Calculated properties

At the transition-state theory on r2SCAN+rVV10 level, a single Cu adatom at an Ni-substituted B-type step of Cu(111), with every second edge atom replaced by Ni (remark: this method missed its lab check on barriers; the added element's arrangement is assumed; the prefactor is assumed, and may be tenfold off) shows a kex,down per path (T = 25 °C) of 1.1e+07 s⁻¹, a kex,down per path (T = 100 °C) of 1.3e+08 s⁻¹, a kex,down per path (T = 250 °C) of 2e+09 s⁻¹ and a kex,down per path (T = 400 °C) of 9.2e+09 s⁻¹. According to transition-state theory on r2SCAN+rVV10 with PBEsol's prefactor, a single Rh adatom at an Ni-substituted B-type step of Rh(111), with every second edge atom replaced by Ni (remark: this method missed its lab check on barriers; functionals disagree on its spin; the slab's magnetism may be an artefact; the added element's arrangement is assumed; the prefactor is assumed, and may be tenfold off) has a kex,down per path (T = 25 °C) of 5.2e+10 s⁻¹ and a kex,down per path (T = 100 °C) of 1.1e+11 s⁻¹.